Simulation summary

compound & space group & case & functional & remark & result \\
\hline
trigonal Ge$_{2}$InSbTe$_{5}$ & P3m1 & Bi atom occupying a Te lattice site (site 3 of 5), 1 in 20 & rVV10 & - & ΔE$_{sub}$ 0.61 eV \\
rhombohedral MnSnO$_{3}$ (manganese metastannate) & R3c & - & PBE & not the ground state & formation energy -1.50 eV atom⁻¹ \\